DFT results

## Y4Pt2Ag [R-3m, no. 166]
DFT (r2SCAN) results
4d orbital population per Y atom (occupied states): 2.0
occupied Y 4d band center relative to the Fermi level: -2.23 eV
5d orbital population per Pt atom (occupied states): 9.0
occupied Pt 5d band center relative to the Fermi level: -3.64 eV
4d orbital population per Ag atom (occupied states): 9.7
occupied Ag 4d band center relative to the Fermi level: -5.50 eV

## InHfTe2 [P-3m1, no. 164]
r2SCAN+rVV10 results
5s orbital population per In atom (occupied states): 1.8
occupied In 5s band center relative to the Fermi level: -4.36 eV
5p orbital population per In atom (occupied states): 1.2
5d orbital population per Hf atom (occupied states): 3.0
5s orbital population per Te atom (occupied states): 1.7
occupied Te 5s band center relative to the Fermi level: -12.01 eV